First-principles data

## CoAgCu [C2/m]
GGA-PBEsol results
DOS within ~0.2 eV of E_F: 0.798 states/eV per atom
spin polarization P close to the Fermi level: -58.71 %
G_VRH: 45.77 GPa
Hill-averaged Young's modulus: 125.2 GPa
maximum site-projected spin moment: 1.630 μ_B
Voigt-Reuss-Hill Poisson ratio ν_VRH: 0.367

## La3NZn (11-20) [R-3c, #167], 3.5 Å thick film
HSE06 results
DOS within ~0.2 eV of E_F: 0.549 states/eV per atom

## C2HfSc3Sn2 (11-20) [P3m1, #156], 5.0 Å thick film
optB88-vdW results
DOS within ~0.2 eV of E_F: 0.634 states/eV per atom

## AuNiSr3 (010) [C2/m, #12], 8.2 Å thick film
GGA-PBEsol results
DOS within ~0.2 eV of E_F: 0.757 states/eV per atom

## C3Cr2NTi2 [R-3m, #166]
GGA-PBEsol results
DOS within ~0.2 eV of E_F: 0.446 states/eV per atom
G_VRH: 189.6 GPa
Hill-averaged Young's modulus: 474.0 GPa
elastic stiffness constant C11: 573.4 GPa
elastic stiffness constant C12: 187.6 GPa
elastic stiffness constant C13: 190.8 GPa

## Cr3MoRh4 [I4/mmm, #139]
r²SCAN results
remark: not the ground state; doubtful
DOS within ~0.2 eV of E_F: 0.895 states/eV per atom
spin polarization P close to the Fermi level: 5.77 %
maximum site-projected spin moment: 2.523 μ_B

## TiNb2Ga2, (100) film, about 14 Å thick (on the ordered crystal's own axes)
SCAN+rVV10 results
remark: doubtful: the cells may be in different spin or electronic states, so their differences needn't come from the stated change
DOS within ~0.2 eV of E_F: 0.930 states/eV per atom

## BaGa2InZn (010) [Imm2, #44], 11.3 Å thick film
GGA-PBEsol results
remark: doubtful
DOS within ~0.2 eV of E_F: 0.492 states/eV per atom